r²SCAN gives CsHSi2O5 (space group Pnma) an electron mass (along c) of 0.45 m_e, an electron mass (along a) of 0.53 m_e and an electron mass (along b) of 0.53 m_e. r²SCAN gives CsRb2PaO4 (space group C2/m) an elastic constant (C11) of 63.0 GPa, an elastic constant (C12) of 19.4 GPa, an elastic constant (C13) of 17.5 GPa, an elastic constant (C22) of 145 GPa, an elastic constant (C23) of 18.9 GPa and an elastic constant (C33) of 66.6 GPa. r2SCAN+rVV10 predicts that triclinic C14H28CoN2O16P4 (space group P-1) has a distance to the next valence band of its spin of 0.06 eV and a distance to the valence top of the other spin of 1.05 eV. r²SCAN gives triclinic WSr2N3 (space group P-1) an elastic constant (C44) of 48.1 GPa, an elastic constant (C55) of 30.0 GPa, an elastic constant (C66) of 38.9 GPa, an elastic constant (C14) of 2.7 GPa, an elastic constant (C15) of -4.9 GPa and an elastic constant (C16) of -7.2 GPa. r2SCAN shifted to the HSE06 gap predicts that triclinic AuMgO2 (space group P-1) has a calculated onset above band gap of 0.35 eV, an onset of direct absorption at 10 per μm of 3.58 eV, a direct absorption at 589 nm of 0.00 per μm and an efficiency of an ideal solar cell 0.5 μm thick by direct absorption of 12.3 %. r²SCAN gives tetragonal Pt12ZrSc3 (space group P4/mmm) a nearest neighbours (Sc–Pt) of 2.80 Å, a nearest neighbours (Pt–Pt) of 2.81 Å and a nearest neighbours (Zr–Pt) of 2.82 Å. r²SCAN predicts that NaSrAlH6 (space group F-43m) has a volume of 11.2 Å³/atom. r2SCAN+U+rVV10 shifted to the HSE06 gap predicts that trigonal NiBiRbCl6 (space group P312) has a refractive index at 589 nm (across c) of 1.89 and a refractive index at 589 nm (along c) of 1.82. r2SCAN+U predicts that Zn3MnO4 (space group I-42m) has a volume of 12.2 Å³/atom. r²SCAN gives hexagonal Ga3PtSr3Ge2 (space group P-62m) a reflectance (450 nm) of 48 %, a reflectance (550 nm) of 56 %, a reflectance (633 nm) of 59 % and a reflectance (650 nm) of 58 %. r²SCAN predicts that CsGa2H3P2O10 (space group P21/c) has an energy above hull of 0.0 meV/atom, a cohesive energy of 4.75 eV/atom and a density of 3.80 g/cm³. r2SCAN+rVV10 predicts that ReP2H8Br6 (space group Fm-3m) has an electron effective mass of 2.70 m_e. r2SCAN+rVV10 gives Cs4InBr7 (space group C2) a mean Bader basin volume (Cs) of 40.1 Å³, a mean Bader basin volume (In) of 17.5 Å³ and a mean Bader basin volume (Br) of 42.8 Å³. r²SCAN predicts that cubic In2Ti6C (space group Fm-3m) has a volume of 16.6 Å³/atom. r²SCAN predicts that tetragonal HgFr2F4 (space group I4/mmm) has an electron mass (in the ab plane) of 0.53 m_e and an electron mass (along c) of 0.54 m_e. r²SCAN gives tetragonal PdPaP2 (space group I4/mmm) an absorption of a small sphere in water (400 to 700 nm) of 13 μm²/μm³ and an absorption of a small sphere in water (700 to 1350 nm) of 3.8 μm²/μm³. r²SCAN predicts that monoclinic Tc2La3O10 (space group C2/m) has an electrons per atom (filled shells, La 5d) of 1.1, a band centre from the valence band top (filled shells, La 5d) of -3.88 eV, an electrons per atom (filled shells, La 4f) of 0.2, a band centre from the valence band top (filled shells, La 4f) of -2.78 eV, an electrons per atom (filled shells, Tc 4d) of 4.5 and a band centre from the valence band top (filled shells, Tc 4d) of -5.22 eV. r²SCAN predicts that rhombohedral GaIr3La2 (space group R-3m) has a shear modulus of 47.3 GPa, a Young's modulus of 129 GPa, a Poisson ratio of 0.36, a density of 13.4 g/cm³, a hydrostatic bulk modulus of 152 GPa and a universal anisotropy index of 1.9. r2SCAN+rVV10 predicts that orthorhombic LaAtBr (space group Cmcm) has a mean Bader basin volume (La) of 24.7 Å³, a mean Bader basin volume (At) of 46.8 Å³ and a mean Bader basin volume (Br) of 34.9 Å³. r2SCAN+rVV10 predicts that rhombohedral GeAs2Te4 (space group R-3m) has a quadrupole coupling size (As) of 2.13 MHz and a highest NQR line (As) of 1.06 MHz. r²SCAN predicts that monoclinic Al2Pd8Zr (space group C2/m) has a states at the Fermi level per eV per atom of its element (Zr 4d) of 0.89, a states at the Fermi level per eV per atom of its element (Pd 4d) of 0.23 and a states at the Fermi level per eV per atom of its element (Al 3p) of 0.39. r²SCAN predicts that orthorhombic TiGe2 (space group Cmcm) has a states at the Fermi level of 0.26 per eV per atom. r2SCAN+rVV10 gives Tl3In3SnBr8 (space group R-3m) an electrons per atom (filled shells, Sn 5s) of 2.0, a band centre from the valence band top (filled shells, Sn 5s) of -5.45 eV, an electrons per atom (filled shells, Sn 5p) of 1.4, an electrons per atom (filled shells, Br 4p) of 5.4 and a band centre from the valence band top (filled shells, Br 4p) of -2.74 eV. r²SCAN gives tetragonal Hg2Na3 (space group P4_2/mnm) a bulk modulus of 19 GPa.